r²SCAN predicts that Ni4Zr2HfSi4 (Immm, orthorhombic) has an interband contribution to ε_2 at 3 eV of 15 and an interband contribution to ε_2 at 5 eV of 10.
r²SCAN gives PdIr3Y2Si4 (P-4m2, tetragonal) an interband contribution to ε_2 at 3 eV of 8.0 and an interband contribution to ε_2 at 5 eV of 8.2.
r²SCAN gives Ag6LaSr2 (P6/mmm, hexagonal) an interband contribution to ε_2 at 3 eV of 5.3 and an interband contribution to ε_2 at 5 eV of 4.1.
r²SCAN gives Ba3MgZn2 (P4/mmm) an interband contribution to ε_2 at 3 eV of 4.8 and an interband contribution to ε_2 at 5 eV of 2.5.
r²SCAN gives AlTaZr2 (Pmmm, orthorhombic) an interband contribution to ε_2 at 3 eV of 15 and an interband contribution to ε_2 at 5 eV of 9.5.
r²SCAN predicts that HfZrCoIr (F-43m) has an interband contribution to ε_2 at 0.5 eV of 48, an interband contribution to ε_2 at 0.75 eV of 38, an interband contribution to ε_2 at 1 eV of 26, an interband contribution to ε_2 at 1.25 eV of 22, an interband contribution to ε_2 at 1.5 eV of 16 and an interband contribution to ε_2 at 2 eV of 14.
r²SCAN gives PtMg2BaGe (I4mm, tetragonal) an interband contribution to ε_2 at 0.5 eV of 16, an interband contribution to ε_2 at 0.75 eV of 17, an interband contribution to ε_2 at 1 eV of 18, an interband contribution to ε_2 at 1.25 eV of 16, an interband contribution to ε_2 at 1.5 eV of 19 and an interband contribution to ε_2 at 2 eV of 18.
r²SCAN predicts that ScMgPt (Pnma) has an interband contribution to ε_2 at 3 eV of 7.6 and an interband contribution to ε_2 at 5 eV of 6.6.
r²SCAN predicts that Ti6MnSe2 (P-62m) has an interband contribution to ε_2 at 3 eV of 17 and an interband contribution to ε_2 at 5 eV of 7.8.
r²SCAN gives Zr6AlSb2 (P-62m) an interband contribution to ε_2 at 3 eV of 14 and an interband contribution to ε_2 at 5 eV of 6.9.
r²SCAN predicts that L21 TiMn2Si has an interband contribution to ε_2 at 0.5 eV of 28, an interband contribution to ε_2 at 0.75 eV of 22, an interband contribution to ε_2 at 1 eV of 17, an interband contribution to ε_2 at 1.25 eV of 14, an interband contribution to ε_2 at 1.5 eV of 15 and an interband contribution to ε_2 at 2 eV of 27.
r²SCAN predicts that ZrTaSb (I4/mmm) has an interband contribution to ε_2 at 0.5 eV of 39, an interband contribution to ε_2 at 0.75 eV of 29, an interband contribution to ε_2 at 1 eV of 34, an interband contribution to ε_2 at 1.25 eV of 28, an interband contribution to ε_2 at 1.5 eV of 23 and an interband contribution to ε_2 at 2 eV of 25.
r²SCAN predicts that Al4Zn4Ba3 (I-43m, cubic) has an interband contribution to ε_2 at 0.5 eV of 35, an interband contribution to ε_2 at 0.75 eV of 56, an interband contribution to ε_2 at 1 eV of 44, an interband contribution to ε_2 at 1.25 eV of 25, an interband contribution to ε_2 at 1.5 eV of 21 and an interband contribution to ε_2 at 2 eV of 18.
r²SCAN gives BiNi4Sr2Sb3 (P-4m2, tetragonal) an interband contribution to ε_2 at 0.5 eV of 73, an interband contribution to ε_2 at 0.75 eV of 37, an interband contribution to ε_2 at 1 eV of 29, an interband contribution to ε_2 at 1.25 eV of 14, an interband contribution to ε_2 at 1.5 eV of 12 and an interband contribution to ε_2 at 2 eV of 8.0.
r²SCAN predicts that CrMoWV (F-43m, cubic) has an interband contribution to ε_2 at 3 eV of 26 and an interband contribution to ε_2 at 5 eV of 17.
r²SCAN gives Zn7Cu (Fm-3m, cubic) an interband contribution to ε_2 at 3 eV of 5.0 and an interband contribution to ε_2 at 5 eV of 3.3.